DFT results

* Lu3Ga5O12 in Ia-3d, interstitial Ni: the study of a defect (r2SCAN, against HSE06's band edges) defect's formation energy in mid-gap, under the growth that favours it 3.02 eV, interstitial's formation energy in mid-gap, from its element 3.02 eV
* ordered Mg₀.₂₅Hg₀.₂₅Zn₀.₅Se in No. 121, Ag interstitial defect (Agᵢ): the study of a defect (r2SCAN+rVV10, against HSE06's band edges) defect's formation energy in mid-gap, under the growth that favours it 1.05 eV, interstitial's formation energy in mid-gap, from its element 1.05 eV
* ordered RuSe₀.₅S₁.₅ in No. 4, substitutional La impurity at the Ru site (La_Ru): the study of a defect (r2SCAN, against HSE06's band edges) defect's formation energy in mid-gap, under the growth that favours it 4.14 eV, defect's formation energy in mid-gap on its cheapest site, under the growth that favours it 4.14 eV
* AcH₂I in No. 164, substitutional Te impurity at the I site (Te_I): the study of a defect (r2SCAN+rVV10, against HSE06's band edges) defect's formation energy in mid-gap, under the growth that favours it 2.52 eV